crystal  space group  theory  result
rhombohedral intermetallic SrCa3Ni8  R3m  r²SCAN  average Bader charge of Sr 1.16 e; average Bader charge of Ca 1.25 e; average Bader charge of Ni -0.62 e
hexagonal Nb4AuC2Se  P-6m2  r²SCAN  average Bader charge of Nb 1.50 e; average Bader charge of Au -1.11 e; average Bader charge of C -1.90 e; average Bader charge of Se -1.10 e
wurtz-stannite copper cadmium tin sulphide  -  r²SCAN  average Bader charge of Cu 0.54 e; average Bader charge of Cd 0.93 e; average Bader charge of Sn 1.52 e; average Bader charge of S -0.88 e
monoclinic gold oxide (AuO)  C2/m  r2SCAN+rVV10  average Bader charge of Au 0.85 e; average Bader charge of O -0.85 e
monoclinic ErYO2Te  P2_1/m  r²SCAN  average Bader charge of Er 2.08 e; average Bader charge of Y 2.13 e; average Bader charge of O -1.43 e; average Bader charge of Te -1.36 e
monoclinic intermetallic La8Cu2Au  C2/m  r²SCAN  average Bader charge of La 0.69 e; average Bader charge of Cu -1.71 e; average Bader charge of Au -2.09 e
LaHfIr2Al  I-4m2  r²SCAN  average Bader charge of La 1.57 e; average Bader charge of Hf 1.55 e; average Bader charge of Ir -2.43 e; average Bader charge of Al 1.73 e
orthorhombic lithium protactinium selenide (Li2PaSe3)  Immm  r2SCAN+rVV10  average Bader charge of Li 0.91 e; average Bader charge of Pa 2.10 e; average Bader charge of Se -1.30 e
niocalite Ca7NbSi4O17F  -  r²SCAN  average Bader charge of Ca 1.64 e; average Bader charge of Nb 2.87 e; average Bader charge of Si 3.31 e; average Bader charge of O -1.57 e; average Bader charge of F -0.86 e
monoclinic barium lanthanum silver oxide (Ba2LaAg5O6)  C2/m  r²SCAN  average Bader charge of Ag 0.45 e; average Bader charge of Ba 1.54 e; average Bader charge of La 2.02 e; average Bader charge of O -1.23 e
cubic cobalt manganese sulfide (Co3MnS4)  P-43m  r²SCAN  average Bader charge of Co 0.83 e; average Bader charge of Mn 1.02 e; average Bader charge of S -0.88 e
tetragonal intermetallic BaCu2GaSn  P4/nmm  r²SCAN  average Bader charge of Ba 1.23 e; average Bader charge of Cu -0.39 e; average Bader charge of Ga -0.22 e; average Bader charge of Sn -0.23 e
Gd2RuPt  P4/mmm  r²SCAN  average Bader charge of Gd 1.45 e; average Bader charge of Ru -1.40 e; average Bader charge of Pt -1.50 e
Li2PaCl6  P42/mnm  r²SCAN  average Bader charge of Li 0.92 e; average Bader charge of Pa 2.52 e; average Bader charge of Cl -0.73 e
orthorhombic rubidium silver manganese selenide (RbAgMnSe2)  Cmme  r2SCAN+rVV10  average Bader charge of Rb 0.82 e; average Bader charge of Ag 0.17 e; average Bader charge of Mn 1.03 e; average Bader charge of Se -1.01 e
triclinic K8(H6TeO6)(P8O24)·2H2O  P-1  r²SCAN  average Bader charge of K 0.89 e; average Bader charge of H 0.63 e; average Bader charge of P 3.85 e; average Bader charge of Te 3.48 e; average Bader charge of O -1.49 e